Calculated properties

When N_Ga in GaN (charge -2, spin 1, about C1 symmetry, nucleus: Ga with 4 N at 1.91 to 1.93 Å, 2.69 Å from the atom with the most spin) is calculated with PBEsol on HSE06 geometries (remark: the state is in doubt; the ground state is unsure), the ⁶⁹Ga quadrupole coupling constant is 18.7 MHz and the atomic spin population (Voronoi partitioning) is 0.051 electrons.